rhombohedral Ga₂SrH₆ [R3m, No. 160]
functional: r2SCAN+D3(BJ)
remark: without LO-TO splitting
top zone-centre optical mode: 1882 1/cm